DFT results

According to DFT-r2SCAN, FeCo$_{4}$Ga$_{5}$ (P4/mmm) has a maximum local magnetic moment of 2.41 μ_B, a magnetisation μ$_{0M}$ of 0.00 T, an absolute value of the spin polarization at E$_{F}$ of 2 % and an energy of the lowest non-ferromagnetic order relative to the ferromagnetic state of -15 meV per magnetic atom.